With DFT-r2SCAN, we obtain for the Ti2C(100) surface in I41/amd a WF of 3.66 eV.

With DFT-r2SCAN, we obtain for the GaNiSb(0001) surface in R-3m (spin-unpolarized) a WF of 4.56 eV.

Calculations on the (10-11) surface of W3Te4 in R-3 with r2SCAN+rVV10 yield a WF of 4.99 eV.

Calculations on the Ir2FeMg(210) surface in Fm-3m with DFT-r2SCAN yield a WF of 4.19 eV.